Computed values

TiOS (No. 198) was studied in r2SCAN+rVV10, where its formation energy equals -2.37 eV per atom.
Within r2SCAN, Hf$_3$BN$_2$ (No. 71) is found to have a formation energy of -1.57 eV per atom.
Within r2SCAN, PtCd (P4/mmm) is found to have a formation energy of -0.41 eV per atom.
Within r2SCAN+rVV10, B$_3$AsSe$_2$ (No. 186) is found to have a formation energy of -0.15 eV per atom.
ScZr$_2$B$_6$ (No. 191) was studied in r2SCAN, where its formation energy equals -1.02 eV per atom.
Within r2SCAN, La$_2$SiP$_2$O$_2$ (No. 72) is found to have a formation energy of -2.25 eV per atom.
Ti$_4$Al$_7$B$_{24}$ (No. 183) was studied in r2SCAN, where its formation energy equals -0.37 eV per atom.
Hf$_3$Zr$_2$NbN$_6$ (No. 12) was studied in r2SCAN, where its formation energy equals -1.80 eV per atom.
Within HSE06, SrLa2O4 (Fd-3m) is found to have a formation energy of -3.25 eV per atom.
Within HSE06, SrCdSn2O6 (R-3) is found to have a formation energy of -1.84 eV per atom.
Within r2SCAN, LiFeRhSi$_3$ (No. 164) is found to have a formation energy of -0.26 eV per atom.
In experiments on Zn2SiO4 (R-3), the formation enthalpy is -1636.7 kJ/mol (298 K). Within HSE06, Zn$_2$SiO$_4$-IV is found to have a formation energy of -2.13 eV per atom.
KCu$_3$Sn$_2$O$_6$ (No. 12) was studied in r2SCAN, where its formation energy equals -1.29 eV per atom.
Sn$_3$TeS$_6$ (No. 5) was studied in r2SCAN+rVV10, where its formation energy equals -0.44 eV per atom.
AlIr$_5$V$_6$O$_{24}$ (No. 35) was studied in r2SCAN+U, where its formation energy equals -1.89 eV per atom.
Measurements on MgV2O6 (C2/m) find a formation enthalpy of -526.19 kcal/mol (298 K). MgV2O6 (C2/c) was studied in r2SCAN+U, where its formation energy equals -2.50 eV per atom.